Calculations on Y2BaO2 [#139] with DFT-r2SCAN yield a formation energy of -2.5 eV atom⁻¹.
Calculations on Zr substituting for Sc in ScBr2I [C2/m] (1 in 8) with HISS (remark: doubtful) yield a calculated width of the largest electronic gap close to E_F of 2.040 eV.
Calculations on a (101) slab of MnTa4Si [#124] (3.9 Å thin film) with DFT-PBEsol yield a workfunction of 4.4 eV.
With DFT-PBEsol, we obtain for the (110) surface of AuSn [P4/mmm] (9.7 Å film) a specific surface energy of 0.5 J/m².